DFT results

Pt2 S8 V1 Zr1 (P3m1), at 1.5 GPa | r²SCAN+D3(BJ) | total magnetic moment per atom: 0.09 μ_B/atom
Hf1 P1 Ti1 (P-62m) | PET-OMAD-S (machine-learned potential) | average volume per atom: 15.7 Å3/atom